## In4Ga3P3As4 (R3m)
PBEsol results
formation energy per atom: -0.23 eV/atom

## MoPt2Au (P4/mmm)
SevenNet-l3i5 (machine-learned potential) results
K_0: 158 GPa

## BiNbO4 (P2/c)
r2SCAN results
unit cell dimension a: 5.259 angstrom
b lattice parameter: 5.639 angstrom
c: 5.379 angstrom
density ρ: 7.662 g/cm³
average nearest-neighbor distance ⟨d_NN⟩: 1.995 angstrom
conventional unit-cell parameter β: 96.10 degrees
measured: BiNbO4 (phase not stated): density = 7.297 g/cm³ (from XRD lattice parameters)

## Zn2CdO3 (Immm)
MS2 results
calculated band gap: 0.23 eV

## Al5Ge3 (P1), fixed Si5Ge3 cell
MACE-MPA-0 (machine-learned potential) results
remark: without LO-TO splitting
maximum zone-center phonon frequency (no LO-TO splitting): 225 cm⁻¹

## MoCr7 (I4/mmm), (001) biaxial strain, ε = -1%
r2SCAN results
wavenumber of the lowest-lying optical phonon at the Brillouin zone centre (negative if imaginary): 182.8 cm⁻¹

## Y4Ti4Ga3Ge (I4mm), fixed Y4Ti4Si3Ge cell
PBEsol results
remark: without LO-TO splitting
maximum zone-center phonon frequency (no LO-TO splitting): 274 cm⁻¹

## Pd3Cu5 (Cmmm)
PBEsol results
wavenumber of the lowest-lying optical phonon at the Brillouin zone centre (negative if imaginary): 77.43 cm⁻¹